Computed values

Formula  Space group  Method  Result
NaNb₃N₄  No. 164  r²SCAN  formation enthalpy -1.05 eV atom⁻¹
MgMo₆S₈  No. 1  r²SCAN  formation enthalpy -0.91 eV atom⁻¹
Ca₁₆PtS₁₅  No. 229  r²SCAN  volumetric mass density 2.95 g cm⁻³; energy above the lowest-energy combination of other phases 24 meV per atom; cohesive energy of the solid 4.94 eV atom⁻¹
CaTe₂O₇  No. 152  r²SCAN  atomic volume 13.2 Å^3/atom